Simulation summary

compound  system  functional  remark  Hf 4f7/2 CLS relative to the substrate component [eV]  initial-state component of the Hf 4f7/2 binding energy shift with respect to the substrate line [eV]  final-state (screening) contribution to the Hf 4f7/2 binding energy shift from the substrate line [eV]
hydroxylated m-HfO₂(1̄11) surface with terminal OH, bridging OH and H₂O coverages of 2.3, 2.3 and 2.3 nm⁻²  surface Hf atom (bonded to 6 O, and to O of the adsorbate; 2.0 Å below the adsorbate-free surface's top heavy atom) beside intact adsorbed MoO2Cl2, θ = 0.76 nm⁻²  r²SCAN ΔSCF on r²SCAN+rVV10 geometries  its lab check passed, but had no case like this; a bond of the surface opens; less sure for a transition metal in a compound  0.22  0.14  0.08